Computed values

NbSSe (Pm) by PBE+D3(BJ) -> V/N 19.8 Å³/atom
Ga2AlN3 (P3m1), neutral Ga vacancy defect (Vac_Ga) (site 1 of 2), supercell size: 24 atoms by DFT-LDA (remark: doubtful: the moment doesn't fit the electron count, so bands are partly filled on this k-mesh) -> total magnetization of the cell 1.821 μ_B, largest local magnetic moment (spin contribution) 0.188 μ_B
CsCl-type caesium iodide (Pm-3m) by GGA-PBE -> cell parameter a 4.670 Å; vs observed: a = 4.56 Å (CsCl type)
Sc2InGaAl2N6 (Amm2) by DFT-LDA -> electron effective mass 0.28 m_0
VF4 (vanadium(IV) fluoride) (P2_1/c), nanosheet, layer count 2 by DFT-LDA -> electron affinity 7.38 eV
(001) bcc tantalum metal surface, d_slab = 6.6 Å by GGA-PBE -> electronic DOS in a window of about ±0.2 eV centered on the Fermi energy 1.204 states/eV per atom
ordered Hf0.5Zr0.5S3 (Pm) by PW91 -> theoretical direct band gap 1.139 eV
MgSiO3 (magnesium metasilicate) (C2/m), (001) surface plane, d_slab = 5.6 Å by GGA-PBE -> IP 6.40 eV
GeHf5N8 (Pm), neutral N vacancy defect (Vac_N) (site 4 of 8), supercell size: 28 atoms by GGA-PBEsol (remark: doubtful) -> total magnetization of the cell 0.332 μ_B, largest local magnetic moment (spin contribution) 0.045 μ_B
(0001) α-gallia surface, d_slab = 11.2 Å by HSE06@PBE -> IP 8.21 eV
(010) CaMgC4 surface (Cm), d_slab = 5.5 Å by GGA-PBE -> theoretical Eg 2.46 eV
CsRb3Ba4I12 (Pm) by GGA-PBEsol -> average distance from Cs to its 8 nearest neighbors 3.877 Å, average distance from Rb to its 8 nearest neighbors 3.794 Å